First-principles data

missing O atom near the interface of amorphous ZrO2 with amorphous Al2O3, 1.8 Å into the amorphous ZrO2 from interface 1, at a site bonded to 4 Zr; TASK (remark: one site in one model; the glass itself may hold the carrier; the same calculation in HSE06 missed its lab check); Et − Ev (+1/0), a-ZrO2: 4.16 eV